DFT results

Crystal  Symmetry  Case  Theory  Remark  Result
ordered Hf₀.₅Zr₀.₅O₂  #7  aluminum-nitrogen pair (Al_Zr–N_O), polar orthorhombic phase, Hf and Zr in alternate (001) planes, charge +1, spin 1/2, on the O site with 1 Hf and 2 Zr at a mean 2.11 Å, about C1 symmetry, nucleus: O with 1 Al at 1.92 Å and 2 Hf at 2.06 to 2.13 Å, 2.68 Å from the atom with the most spin  PBEsol on HSE06 geometries  -  ¹⁷O isotropic hyperfine coupling constant -4.36 MHz; anisotropic ¹⁷O hyperfine coupling constant b (A∥ = a + 2b) -3.75 MHz; ¹⁷O quadrupole coupling constant 1.69 MHz; site spin magnetisation (Voronoi-cell integration) 0.023 electrons
wurtzite AlN  P63mc  O on N's site next to Zr on Al's site, charge +1, spin 1/2, about Cs symmetry, nucleus: O with 3 Al at 1.88 to 1.92 Å and 1 Zr at 2.20 Å, part of the defect, 2.2 Å from the atom with the most spin  r²SCAN on HSE06 geometries  in a test radical the isotropic part was over 25% off the all-electron value  ¹⁷O isotropic hyperfine coupling constant -11.5 MHz; anisotropic ¹⁷O hyperfine coupling constant b (A∥ = a + 2b) -5.84 MHz
baddeleyite-type hafnium oxide  -  magnesium-lithium pair (Mg_Hf–Liᵢ), charge 0, spin 1/2, about C1 symmetry, nucleus: O with 1 Li at 1.97 Å and 3 Hf at 2.08 to 2.25 Å, 2.63 Å from the atom with the most spin  PBEsol on HSE06 geometries  this charge is never the stable one  ¹⁷O isotropic hyperfine coupling constant -7.42 MHz; anisotropic ¹⁷O hyperfine coupling constant b (A∥ = a + 2b) -10.6 MHz; site spin magnetisation (Voronoi-cell integration) 0.066 electrons
InGaZnO4  P2/m  W on In's site, Ga and Zn ordered in rows, charge +1, spin 1, on the In site with 6 O at a mean 2.19 Å, about C2h symmetry, nucleus: O with 1 W at 2.02 Å, 1 Zn at 2.04 Å and 2 In at 2.19 to 2.25 Å, 2.02 Å from the atom with the most spin, mean of 4 alike  PBEsol on HSE06 geometries  sensitive to the k-mesh  ¹⁷O isotropic hyperfine coupling constant -4.55 MHz; anisotropic ¹⁷O hyperfine coupling constant b (A∥ = a + 2b) -2.31 MHz; ¹⁷O quadrupole coupling constant 0.40 MHz; site spin magnetisation (Voronoi-cell integration) 0.049 electrons